[r²SCAN] Ga-Zn-O in the amorphous phase (Ga:Zn at. ratio 1:1), O atom (bonded to 1 Ga and 3 Zn; 3.69 Å from the defect) at interstitial H (charge +1; as a hydroxyl; nearest metals Zn at 2.4 Å, Zn at 2.4 Å, Zn at 2.6 Å, Ga at 2.7 Å and Zn at 2.7 Å) (remark: not checked against measurements; a learned potential made the glass; includes a lasting rearrangement of the glass; without the cell's charged background, about 0.2 eV higher per unit of positive charge; with the core hole its sign may differ): O 1s binding energy shift in the initial-state approximation, relative to the O mean in the pristine film = 0.02 eV, initial-state ΔBE(O 1s) vs. the same atom without the defect = -0.13 eV
[HSE] monoclinic gallium oxide, point defect Bi_Ga, charge +1, spin 1/2, on the Ga site with 6 O at a mean 2.00 Å, about Cs symmetry, nucleus: O with 2 Ga at 1.86 to 1.97 Å and 1 Bi at 2.14 Å, 2.14 Å from the atom with the most spin, mean of 2 alike: isotropic hyperfine interaction with the oxygen-17 nucleus = -67.0 MHz, uniaxial hyperfine constant b of the oxygen-17 nucleus (A∥ = a + 2b) = -27.1 MHz, C_Q(¹⁷O) = 5.44 MHz, quadrupolar asymmetry parameter η_Q = 0.18, Voronoi spin population of the atom = 0.156 electrons, net s-electron spin within the atom's projector augmented-wave sphere = 0.009 electrons
[ωB97M-V/C-PCM//B3LYP-D4] H3PO4-facilitated splitting of the Si–N linkage of Si(OH)3-NH2 (a molecular model of silicon nitride) by water in aqueous media, extra explicit waters: 3, etchant: 1 M, mechanism: associative (remark: this method missed its lab check; the change with temperature is unreliable; another of the molecules may react from a side branch more easily; ωB97M-V's Si-N barriers are far below those from measured etch rates): common logarithm of the transition-state theory (TST) rate per bond per second in 1 molar etchant at 80 °C = 7.0
[ωB97M-V/SMD//B3LYP-D4 with no outer waters] [WO2(C7H4O3)(OH)2]2- (solvent: water), distorted octahedral, singlet, ligand bound by 1 carboxyl O and 1 phenolic O; ligand, in any protonation state: salicylate: HOMO level = -8.125 eV, LUMO level (possibly a diffuse orbital) = 0.858 eV, ΔG_solv (implicit solvent) = -789.4 kJ mol⁻¹, μ (center-of-mass origin) = 10.62 D
[r²SCAN] an In vacancy near the interface of Al2O3 on cation-terminated In0.5Ga0.5As(001), 3.3 Å into the In0.5Ga0.5As from interface 2, the lower cation-terminated (001) face of In0.5Ga0.5As against Al2O3, at a site bonded to 4 As (remark: one site in one model; includes a wider rearrangement of the stack; the defect moves or rebonds away from this site; the same calculation in HSE06 missed its lab check): effective correlation energy U_eff at charge state -1 = 1.90 eV
[RPBE//rev-vdW-DF2] reaction Co(acac)3* → Co(CH3C(O)CHC(CH2)O)(acac)2* + H* on Co/Si-terminated CoSi(100) precovered with 2.6 CH3 per nm², 1.56 nm² cell, acac: acetylacetonate: change in transition-state energy from the clean surface, with both energies relative to the gas = 0.61 eV
[harmonic transition-state theory on optB88-vdW//rev-vdW-DF2] the reaction Al(CH3CH(CH2)CH3)3I* → Al(CH3CH(CH2)CH3)3* + I* on Al/Cu-terminated η2-CuAl(001) (axes b < c < a) (remark: the same calculation in rev-vdW-DF2 missed its lab check on barriers): log10(k_1/s⁻¹), forward step, T = 200 °C = 11.2, log10(k_1/s⁻¹), forward step, T = 300 °C = 11.5, log10(k_1/s⁻¹), forward step, T = 400 °C = 11.7
[HSE] HfO2/GaN(0001) interface with a nearby oxygen vacancy, HfO2/GaN interface #2 (N-polar, (000-1)), 3.9 Å on the amorphous HfO2 side, bonded to 4 Hf (remark: one site in one model; one charge is only metastable; the defect moves or rebonds away from this site; a lower structure may be missing; this method missed its lab check): E_t − E_v (+2/0), a-HfO2 = 4.37 eV, CTL (+2/0) depth below the a-HfO2 CBM = 1.18 eV